Calculated properties

Q: What does RPBE//rev-vdW-DF2 give for C2H5 adsorbed on Ru(0001) precovered with 1.9 (EtCp) per nm² (1.59 nm² cell) (remark: the same calculation in rev-vdW-DF2 missed its lab check on clean surfaces; the clean surface's cell may differ in width)?
A: The coverage-induced change in adsorption energy from the clean surface (positive if weaker) is 0.60 eV.